DFT results

monoclinic BiBaO₃ in C2/m; DFT-LDA (remark: doubtful: the gap is so narrow that the bands may be crossed or inverted); calculated minimum direct band gap: 1.055 eV
Fe₂MnTi₃ in P4/mmm, pressurized to 2 GPa; r2SCAN meta-GGA; V/N: 12.8 A^3/atom
GaIn₂AsSb₂ in P3m1, (0001) plane strained biaxially by +1.5%; r2SCAN meta-GGA; cell parameter a: 4.499 Å; lattice parameter c: 21.59 Å; density: 5.423 g/cc; mean nearest-neighbour distance: 2.689 Å; shortest In–X distance (X in the first shell): 2.641 Å; longest In bond length in the first coordination shell: 2.849 Å
ordered KGe₀.₅Sn₀.₅Bi in P3m1; HISS (remark: without LO-TO splitting); highest optical phonon frequency at Γ: 194 cm-1